Computed values

CuO (P2_1/c, monoclinic) / r²SCAN+U / site magnetic moment (max.) 0.64 μB / magnetic polarization J 0.00 T / energy gain of the FM state over the most stable alternative spin configuration -70 meV per magnetic atom [expt.: CuO (phase not stated): ordered moment 0.68 μB (for Cu, very low temperature)]
Mn3Ni5Sn4 (P-3m1) / r2SCAN meta-GGA / site magnetic moment (max.) 3.89 μB / magnetic polarization J 0.00 T / absolute value of the spin polarization at EF 0.00 % / energy gain of the FM state over the most stable alternative spin configuration -10 meV per magnetic atom
Co3P (Pnma, orthorhombic) / r2SCAN meta-GGA / site magnetic moment (max.) 1.37 μB / magnetic polarization J 0.95 T / absolute value of the spin polarization at EF 31 % / energy gain of the FM state over the most stable alternative spin configuration 29 meV per magnetic atom
ZrTi (P-6m2) / r2SCAN meta-GGA / site magnetic moment (max.) 0.80 μB / magnetic polarization J 0.02 T / absolute value of the spin polarization at EF 3 % / energy gain of the FM state over the most stable alternative spin configuration -13 meV per magnetic atom
gamma2-Mn5Al8 (R3m, rhombohedral) / r2SCAN meta-GGA / site magnetic moment (max.) 3.19 μB / magnetic polarization J 0.00 T / absolute value of the spin polarization at EF 0.00 % / energy gain of the FM state over the most stable alternative spin configuration -30 meV per magnetic atom
FeCo2B3 (Cmcm, orthorhombic) / r2SCAN meta-GGA (remark: the magnetic order is undecided) / site magnetic moment (max.) 1.18 μB / magnetic polarization J 0.00 T / absolute value of the spin polarization at EF 0.00 % / energy gain of the FM state over the most stable alternative spin configuration -2 meV per magnetic atom
Li4CaLaInTe2 (P4/nmm, tetragonal) / r2SCAN meta-GGA (remark: the magnetic order is undecided) / site magnetic moment (max.) 0.08 μB / magnetic polarization J 0.03 T / absolute value of the spin polarization at EF 18 %
K2Mn2VO4(AsO4) (R3, rhombohedral) / r²SCAN+U / site magnetic moment (max.) 4.21 μB / magnetic polarization J 0.00 T / energy gain of the FM state over the most stable alternative spin configuration -50 meV per magnetic atom